Computed values

ωB97M(2)//PBE0-D3(BJ) predicts that the gas-phase reaction InCpCl2 → InCpCl + Cl (remark: not checked against measurements) has a bond dissociation enthalpy at 298 K of 362.9 kJ/mol.

PBE0-D3(BJ) gives the gas-phase reaction SeMeBr → SeMe + Br a bond dissociation enthalpy at 298 K of 218.3 kJ/mol and a reaction entropy at 298 K and 1 bar of 115 J/(mol K).

CCSD(T)//PBE0-D3(BJ) predicts that the gas-phase reaction AsH2(tBu) → AsH(tBu) + H has a bond dissociation enthalpy at 298 K of 309.0 kJ/mol.

CCSD(T)//PBE0-D3(BJ) gives the gas-phase reaction InHBr2 → InHBr + Br (remark: not checked against measurements) a bond dissociation enthalpy at 298 K of 331.4 kJ/mol.

PBE0-D3(BJ) gives the gas-phase reaction BHF2 → BHF + F (remark: not checked against measurements) a bond dissociation enthalpy at 298 K of 702.9 kJ/mol and a reaction entropy at 298 K and 1 bar of 142 J/(mol K).

CCSD(T)//PBE0-D3(BJ) gives the gas-phase reaction GaEt3(CO) → GaEt3 + CO a bond dissociation enthalpy at 298 K of 18.6 kJ/mol.

ωB97M(2)//PBE0-D3(BJ) predicts that the gas-phase reaction InMeCl2 → InMeCl + Cl (remark: not checked against measurements) has a bond dissociation enthalpy at 298 K of 386.2 kJ/mol.

CCSD(T)//PBE0-D3(BJ) gives the gas-phase reaction CoCl3 → CoCl2 + Cl (remark: a large T1 diagnostic) a bond dissociation enthalpy at 298 K of 181.1 kJ/mol.

PBE0-D3(BJ) predicts that the gas-phase reaction Si(CH2SiMe3)(OMe)3 → Si(OMe)3 + CH2SiMe3 has a bond dissociation enthalpy at 298 K of 397.5 kJ/mol and a reaction entropy at 298 K and 1 bar of 210 J/(mol K).

ωB97M-V//PBE0-D3(BJ) gives the gas-phase reaction InCl2(OAc) → InCl2 + OAc (remark: not checked against measurements) a bond dissociation enthalpy at 298 K of 402.7 kJ/mol, a Gibbs energy of reaction at 298 K and 1 bar of 347 kJ/mol, a Gibbs energy of reaction at 500 K and 1 bar of 307 kJ/mol and a Gibbs energy of reaction at 700 K and 1 bar of 268 kJ/mol.

r2SCAN-D4//PBE0-D3(BJ) predicts that the gas-phase reaction BCl2(OH) → BCl2 + OH (remark: not checked against measurements) has a bond dissociation enthalpy at 298 K of 589.4 kJ/mol.

ωB97M(2)//PBE0-D3(BJ) gives the gas-phase reaction ZnCl(NEtMe) → Zn(NEtMe) + Cl a bond dissociation enthalpy at 298 K of 450.4 kJ/mol.

CCSD(T)//PBE0-D3(BJ) gives the gas-phase reaction AlMe2(NCO) → AlMe2 + NCO (remark: not checked against measurements) a bond dissociation enthalpy at 298 K of 528.9 kJ/mol.

PBE0-D3(BJ) gives the gas-phase reaction SiH2(NMe2)2 → SiH2(NMe2) + NMe2 (remark: not checked against measurements) a bond dissociation enthalpy at 298 K of 366.0 kJ/mol and a reaction entropy at 298 K and 1 bar of 195 J/(mol K).

ωB97M-V//PBE0-D3(BJ) gives the gas-phase reaction WCl5(NEtMe) → WCl5 + NEtMe (remark: not checked against measurements; unsure, as CCSD(T) disagrees; spin-orbit coupling is treated only roughly) a bond dissociation enthalpy at 298 K of 182.1 kJ/mol, a Gibbs energy of reaction at 298 K and 1 bar of 123 kJ/mol, a Gibbs energy of reaction at 500 K and 1 bar of 83 kJ/mol and a Gibbs energy of reaction at 700 K and 1 bar of 45 kJ/mol.

r2SCAN-D4//PBE0-D3(BJ) predicts that the gas-phase reaction MoF5(NiPr2) → MoF5 + NiPr2 (remark: not checked against measurements) has a bond dissociation enthalpy at 298 K of 212.3 kJ/mol.

CCSD(T)//PBE0-D3(BJ) gives the gas-phase reaction WCp(CO)2(NO) → W(CO)2(NO) + Cp (remark: not checked against measurements; a large T1 diagnostic) a bond dissociation enthalpy at 298 K of 566.9 kJ/mol.

ωB97M-V//PBE0-D3(BJ) gives the gas-phase reaction TiCp2(OH)2 → TiCp2(OH) + OH (remark: not checked against measurements; unsure, as CCSD(T) disagrees) a bond dissociation enthalpy at 298 K of 307.7 kJ/mol, a Gibbs energy of reaction at 298 K and 1 bar of 256 kJ/mol, a Gibbs energy of reaction at 500 K and 1 bar of 221 kJ/mol and a Gibbs energy of reaction at 700 K and 1 bar of 186 kJ/mol.

ωB97M-V//PBE0-D3(BJ) predicts that the gas-phase reaction ZnH(CF3) → Zn(CF3) + H has a bond dissociation enthalpy at 298 K of 332.9 kJ/mol, a Gibbs energy of reaction at 298 K and 1 bar of 298 kJ/mol, a Gibbs energy of reaction at 500 K and 1 bar of 274 kJ/mol and a Gibbs energy of reaction at 700 K and 1 bar of 249 kJ/mol.

ωB97M-V//PBE0-D3(BJ) predicts that the gas-phase reaction TaCl4(NEt2) → TaCl3(NEt2) + Cl has a bond dissociation enthalpy at 298 K of 358.9 kJ/mol, a Gibbs energy of reaction at 298 K and 1 bar of 315 kJ/mol, a Gibbs energy of reaction at 500 K and 1 bar of 285 kJ/mol and a Gibbs energy of reaction at 700 K and 1 bar of 255 kJ/mol.

ωB97M-V//PBE0-D3(BJ) predicts that the gas-phase reaction Sr(dmae)2 → Sr(dmae) + dmae (dmae: 2-dimethylaminoethoxo) (remark: not checked against measurements) has a bond dissociation enthalpy at 298 K of 436.9 kJ/mol, a Gibbs energy of reaction at 298 K and 1 bar of 377 kJ/mol, a Gibbs energy of reaction at 500 K and 1 bar of 333 kJ/mol and a Gibbs energy of reaction at 700 K and 1 bar of 289 kJ/mol.

PBE0-D3(BJ) gives the gas-phase reaction BiCl2(OH) → BiCl2 + OH (remark: not checked against measurements) a bond dissociation enthalpy at 298 K of 295.5 kJ/mol and a reaction entropy at 298 K and 1 bar of 145 J/(mol K).

PBE0-D3(BJ) gives the gas-phase reaction InH2(NiPr2) → InH2 + NiPr2 (remark: not checked against measurements) a bond dissociation enthalpy at 298 K of 248.1 kJ/mol and a reaction entropy at 298 K and 1 bar of 178 J/(mol K).

r2SCAN-D4//PBE0-D3(BJ) gives the gas-phase reaction ZrCl4(AsH3) → ZrCl4 + AsH3 (remark: not checked against measurements) a bond dissociation enthalpy at 298 K of 25.5 kJ/mol.